Computed values

[r²SCAN] Cs2ZnO2 (space group C2/m): crystal density = 4.71 g/cm³, cohesive energy of the solid = 3.11 eV/atom
[r2SCAN+U] Sr7Ni5Ga2O20 (space group C2): crystal density = 5.52 g/cm³, E_compound − E_competing phases = 36 meV per atom
[r2SCAN+rVV10] NaSr6N3I4 (space group R-3m): crystal density = 4.80 g/cm³, E_compound − E_competing phases = 16 meV per atom, cohesive energy of the solid = 3.71 eV/atom
[r2SCAN+rVV10] half-Heusler HfPtGe: crystal density = 12.94 g/cm³, E_compound − E_competing phases = -211 meV per atom, cohesive energy of the solid = 6.68 eV/atom
[r2SCAN+rVV10] LiIrBi (space group P4/nmm): crystal density = 11.95 g/cm³, cohesive energy of the solid = 4.15 eV/atom, density of states at the Fermi level = 0.50 per eV per atom
[r²SCAN] Cs2Pt3CdTl4 (space group R-3m): crystal density = 9.74 g/cm³, E_compound − E_competing phases = -32 meV per atom, cohesive energy of the solid = 3.07 eV/atom, density of states at the Fermi level = 0.27 per eV per atom
[r²SCAN] LaNi4Cu (space group P-6m2): crystal density = 8.51 g/cm³, E_compound − E_competing phases = 2 meV per atom, cohesive energy of the solid = 4.63 eV/atom, density of states at the Fermi level = 0.74 per eV per atom
[r2SCAN+rVV10] β-ThCl4: crystal density = 4.60 g/cm³, E_compound − E_competing phases = 14 meV per atom, cohesive energy of the solid = 4.89 eV/atom [measured: density = 4.59 g/cm³ (tetragonal), cohesive energy = 4.75 eV per atom (heats of formation)]
[r²SCAN] ScIr2 (space group P63/mmc): crystal density = 14.39 g/cm³, E_compound − E_competing phases = -35 meV per atom, cohesive energy of the solid = 6.94 eV/atom, density of states at the Fermi level = 0.34 per eV per atom
[LDA] CsBaInTe3 (space group C2/m): crystal density = 5.17 g/cm³
[r²SCAN] W3ReGeAs5 (space group Cm): crystal density = 11.39 g/cm³, cohesive energy of the solid = 5.06 eV/atom, density of states at the Fermi level = 0.196 per eV per atom
[r²SCAN] EuCo2Al9 (space group P6/mmm): crystal density = 4.14 g/cm³, E_compound − E_competing phases = -33 meV per atom, cohesive energy of the solid = 4.07 eV/atom, density of states at the Fermi level = 0.16 per eV per atom
[r2SCAN+rVV10] Li3B8N9 (space group Cm): crystal density = 2.21 g/cm³, cohesive energy of the solid = 6.12 eV/atom
[r2SCAN+rVV10] Lu3InTe5 (space group P21/m): crystal density = 7.26 g/cm³, E_compound − E_competing phases = 34 meV per atom, cohesive energy of the solid = 4.52 eV/atom
[r2SCAN+rVV10] Rh(AsF6)F2 (space group P-1): crystal density = 4.18 g/cm³, E_compound − E_competing phases = 17 meV per atom, cohesive energy of the solid = 3.66 eV/atom
[r²SCAN] Heusler LuCu2In (space group Fm-3m): crystal density = 10.12 g/cm³, E_compound − E_competing phases = 39 meV per atom, cohesive energy of the solid = 3.98 eV/atom, density of states at the Fermi level = 0.33 per eV per atom
[r²SCAN] Pb2O(SO4) (space group C2/m): crystal density = 6.95 g/cm³, E_compound − E_competing phases = -13 meV per atom, cohesive energy of the solid = 4.37 eV/atom [measured: density = 6.92 g/cm³ (lanarkite, given as specific gravity)]
[r²SCAN] ScAlN2 (space group R-3m): crystal density = 4.23 g/cm³, E_compound − E_competing phases = 182 meV per atom, cohesive energy of the solid = 6.02 eV/atom
[r²SCAN] Y3ThN4 (space group Pm-3m): crystal density = 7.47 g/cm³, cohesive energy of the solid = 6.58 eV/atom, density of states at the Fermi level = 0.168 per eV per atom
[r2SCAN+rVV10] CdI2 (space group R-3m): crystal density = 5.65 g/cm³, E_compound − E_competing phases = -80 meV per atom, cohesive energy of the solid = 2.12 eV/atom [measured: CdI2 (phase not stated): cohesive energy = 1.77 eV per atom; CdI2 (α): density = 5.67 g/cm³]
[r2SCAN+rVV10] LaZrSb (space group I4/mmm): crystal density = 6.95 g/cm³, E_compound − E_competing phases = 55 meV per atom, cohesive energy of the solid = 5.27 eV/atom, density of states at the Fermi level = 0.75 per eV per atom
[r²SCAN] DyNi2Si (space group Pnma), no spin: crystal density = 8.57 g/cm³, density of states at the Fermi level = 0.437 per eV per atom
[r²SCAN] Nd2Ta2O7Cl2 (space group C2/m): crystal density = 7.22 g/cm³, E_compound − E_competing phases = -17 meV per atom
[r²SCAN] NpCdPb2 (space group P4/mmm): crystal density = 11.69 g/cm³, cohesive energy of the solid = 3.02 eV/atom, density of states at the Fermi level = 0.577 per eV per atom
[r2SCAN+rVV10] AcRh (space group Pm-3m): crystal density = 10.99 g/cm³, E_compound − E_competing phases = 190 meV per atom, cohesive energy of the solid = 5.36 eV/atom, density of states at the Fermi level = 0.61 per eV per atom
[r2SCAN+rVV10] Ta5Te2S2 (space group C2/m): crystal density = 12.17 g/cm³, E_compound − E_competing phases = 125 meV per atom, cohesive energy of the solid = 6.40 eV/atom, density of states at the Fermi level = 0.48 per eV per atom
[LDA] SrYPd2 (space group Pmmn): crystal density = 7.02 g/cm³, density of states at the Fermi level = 0.57 per eV per atom
[r²SCAN] Ni3OsIr2Pt2 (space group Pmm2): crystal density = 17.90 g/cm³, E_compound − E_competing phases = 95 meV per atom, cohesive energy of the solid = 5.94 eV/atom, density of states at the Fermi level = 0.97 per eV per atom
[r²SCAN] ScGaO3 (space group R-3): crystal density = 5.08 g/cm³, E_compound − E_competing phases = 56 meV per atom, cohesive energy of the solid = 5.99 eV/atom
[r²SCAN] NaTaO3 (space group R-3): crystal density = 6.54 g/cm³, E_compound − E_competing phases = 29 meV per atom, cohesive energy of the solid = 6.36 eV/atom [measured: NaTaO3 (perovskite type, Pnma): density = 7.119 g/cm³ (X-ray cell volume)]
[r²SCAN] CaGaSi (space group I41md): crystal density = 3.62 g/cm³, E_compound − E_competing phases = 24 meV per atom, cohesive energy of the solid = 3.71 eV/atom, density of states at the Fermi level = 0.35 per eV per atom
[r²SCAN] BaCu4Se3 (space group Cmcm): crystal density = 6.53 g/cm³, E_compound − E_competing phases = 8 meV per atom, cohesive energy of the solid = 3.86 eV/atom